First-principles data

formula	space group	system	functional	remark	substitutional energy [eV]
Sc7Si2Te2	Imm2	P substituting for Te (7-fold site), 1 in 6	OFR2	doubtful: it includes the strain energy of another functional's geometry	-0.35
Hf4AuGaN2	P-6m2	substitutional Fe on the Ga site (Fe_Ga), 1 in 4	r2SCAN+rVV10	doubtful	1.88
K2H2VOF5	C2/c	substitutional Pb on the vanadium site (Pb_V), 1 in 4	r2SCAN	-	3.98
Cd2Zn4S3Se3	Pm	substitutional I on the Se site (I_Se) (site 2 of 3), 1 in 6	MACE-MPA-0+D3(BJ) (machine-learned potential)	-	0.63
CrRu2Sn	R-3m	Cd substituting for Sn, 1 in 8	PBEsol	-	1.91
Sb2AsS2	C2/m	Bi substituting for As, 1 in 6	rVV10	-	0.25
epsilon-In2S3	-	substitutional Ir on the In site (Ir_In), 1 in 12	r2SCAN	-	1.09
AlB2-type TaB2	-	substitutional Se on the B site (Se_B), 1 in 16	PBEsol	-	7.81